First-principles data

| compound | space group | system | functional | remark | result |
|---|---|---|---|---|---|
| Y3Pt2Ni | P21/m | Sc substituting for Y (next to 1 Ni and 6 Pt), 1 in 12 | DFT (PBEsol) | - | density of states within about 0.4 eV of the Fermi level 0.640 states/eV per atom |
| TiTa2NbC4 | R3m | neutral Ti-on-Ta antisite (site 2 of 2), 32-atom cell | optB88-vdW | - | density of states within about 0.4 eV of the Fermi level 0.335 states/eV per atom |
| TiMo₃Se₂Te₆ | P3m1 | - | rVV10 | - | density of states within about 0.4 eV of the Fermi level 0.327 states/eV per atom |
| Rh7Co | Fm-3m | Ni substituting for Co, 1 in 4 | DFT (PBEsol) | not the ground state | density of states within about 0.4 eV of the Fermi level 1.381 states/eV per atom; spin polarisation near the Fermi level 2.50 %; net spin moment of the cell 10.47 μB; largest spin moment on one atom 1.857 μB |
| Ti5Ta2Pd | Fmm2 | neutral Ta vacancy, 32-atom cell | hybrid DFT (HSE06) | - | density of states within about 0.4 eV of the Fermi level 0.903 states/eV per atom |
| TaRhCu₄ | F4̄3m | - | DFT (PBEsol) | - | density of states within about 0.4 eV of the Fermi level 0.417 states/eV per atom |
| Nb4W3C3N4 | P3m1 | - | hybrid DFT (HSE06) | - | density of states within about 0.4 eV of the Fermi level 0.149 states/eV per atom; shear modulus (Hill average) 253.3 GPa; Young's modulus (Hill average) 618.1 GPa; elastic constant C11 685.3 GPa; elastic constant C12 228.2 GPa; elastic constant C13 149.2 GPa |
| rock-salt LaS | Fm-3m | neutral H interstitial, 32-atom cell | r²SCAN+SOC | - | density of states within about 0.4 eV of the Fermi level 0.512 states/eV per atom |
| Y₄ScAs₅ | I4/m | Hf_Sc defect, 1-in-4 replacement | BEEF-vdW | - | density of states within about 0.4 eV of the Fermi level 0.135 states/eV per atom |
| In₄Ga₃AlSe₈ | P4̄2m | V_In (q = 0) defect, simulation box of 32 atoms | DFT (LDA) | doubtful: a reported test of magnetic order or of stability may not show what is said of it | density of states within about 0.4 eV of the Fermi level 0.248 states/eV per atom |
| delta-chromium metal | - | Pd_Cr defect (12-fold site), 1-in-32 replacement | DFT (r2SCAN) | - | density of states within about 0.4 eV of the Fermi level 0.796 states/eV per atom |
| ZrWGe | Pnma | - | HSEsol+SOC | - | density of states within about 0.4 eV of the Fermi level 0.308 states/eV per atom |
| delta-AuSn | - | vanadium on the Au site, 1-in-16 replacement | HISS | doubtful | density of states within about 0.4 eV of the Fermi level 0.274 states/eV per atom; net spin moment of the cell 3.576 μB |
| FeCoPtNi | I4̄m2 | - | DFT (r2SCAN) | - | density of states within about 0.4 eV of the Fermi level 0.687 states/eV per atom; spin polarisation near the Fermi level -59.65 %; largest spin moment on one atom 3.147 μB |
| VCo₃ | Pm3̄m | - | GAM | - | density of states within about 0.4 eV of the Fermi level 1.208 states/eV per atom |
| Sr4Zn | I4/mmm | - | r²SCAN+rVV10 | - | density of states within about 0.4 eV of the Fermi level 1.027 states/eV per atom |
| RuAl12 | Im-3 | neutral Al vacancy, 26-atom cell | MS-PBEl | - | density of states within about 0.4 eV of the Fermi level 0.285 states/eV per atom |
| WRh₃Al₂ | P4/mmm | - | DFT (LDA) | - | density of states within about 0.4 eV of the Fermi level 0.381 states/eV per atom |
| Sc₂Ir₃Rh₃B₄ | P2/m | Pd_Rh defect (site 1 of 3), 1-in-6 replacement | DFT (r2SCAN) | - | density of states within about 0.4 eV of the Fermi level 0.359 states/eV per atom |
| Ti₃Cu₂Al | P4/mmm | V_Al (q = 0) defect, simulation box of 24 atoms | TPSS | - | density of states within about 0.4 eV of the Fermi level 1.241 states/eV per atom |
| CaPt₄Ge₂ | P4₂/mnm | Pt_Ge (q = 0) defect, simulation box of 28 atoms | HISS | - | density of states within about 0.4 eV of the Fermi level 0.308 states/eV per atom |
| BaHg2 | Imma | - | hybrid DFT (HSE06) | - | density of states within about 0.4 eV of the Fermi level 0.641 states/eV per atom |
| Hf₃ZrIr₄Sn₄ | Pm | - | MS-PBEl | - | density of states within about 0.4 eV of the Fermi level 0.464 states/eV per atom |
| C11b molybdenum digermanide | - | Ta_Ge defect, 1-in-18 replacement | r²SCAN+SOC | - | density of states within about 0.4 eV of the Fermi level 0.252 states/eV per atom |
| LuAuAl | P31m | Y_Lu defect, 1-in-9 replacement | BEEF-vdW | - | density of states within about 0.4 eV of the Fermi level 0.494 states/eV per atom |
| Ga₃Al₃N₄As₂ | P3m1 | Pb_Al defect (next to 3 N), 1-in-9 replacement | TM | - | density of states within about 0.4 eV of the Fermi level 0.087 states/eV per atom |
| LaPtAl | Pnma | Zn substituting for Pt, 1 in 8 | DFT (PBEsol) | - | density of states within about 0.4 eV of the Fermi level 0.626 states/eV per atom |
| ZrNb₃C₃ | R3m | Hf_Zr defect, 1-in-4 replacement | hybrid DFT (HSE06) | - | density of states within about 0.4 eV of the Fermi level 0.451 states/eV per atom |
| TiPt₄Se₅Te₅ | P3m1 | Tiᵢ (q = 0) defect, simulation box of 45 atoms | OFR2 | - | density of states within about 0.4 eV of the Fermi level 0.428 states/eV per atom; spin polarisation near the Fermi level 18.35 %; net spin moment of the cell 2.96 μB; largest spin moment on one atom 0.854 μB |
| La₄RhPd | P4/mcc | V_La (q = 0) defect, simulation box of 24 atoms | hybrid DFT (HSE06) | - | density of states within about 0.4 eV of the Fermi level 0.864 states/eV per atom |
| InAl₅N₃P₃ | P3m1 | - | optB88-vdW | - | density of states within about 0.4 eV of the Fermi level 0.082 states/eV per atom |
| UFe₂P₂ | I4/mmm | Nb_U defect, 1-in-5 replacement | DFT (PBEsol) | - | density of states within about 0.4 eV of the Fermi level 1.288 states/eV per atom; net spin moment of the cell 0.007 μB; largest spin moment on one atom 0.001 μB |